First-principles data

ordered BaS$_{0.2}$Se$_{0.8}$ (space group Immm, No. 71), ε_[010] = +2.4%, uniaxial by optPBE-vdW -> volume 36.9 Å³/atom
RhGaS (space group Pmn2$_1$, No. 31) by GAM -> volume 17.4 Å³/atom
zinc-blende BeS (space group F-43m), +2% uniaxial strain along [001] by DFT-r2SCAN -> volume 14.6 Å³/atom
ScGaN2 (space group R-3m), +1% uniaxial strain along [0001] by WC -> volume 10.5 Å³/atom